Task: estimate the r2SCAN+U shifted to the HSE06 gap result for LiNiInF6 [P42nm].
Answer: refractive index perpendicular to the c axis at 589 nm 1.50 and index of refraction for c-polarized light (589 nm) 1.53